| Compound | Space group | measured | Method | Static dielectric constant |
|---|---|---|---|---|
| O6Sr3Te | R-3, no. 148 | - | r²SCAN | 14.0 |
| NaO6Ti2Tm | Pmn21, no. 31 | - | r²SCAN+rVV10 | 75.9 |
| O10Si4Th | P4/ncc, no. 130 | - | r²SCAN | 7.2 |
| post-aragonite BaCO3 | - | BaCO3 (Pnma): static permittivity = 8.53 (291 K, at 200 kHz) | r²SCAN | 12.4 |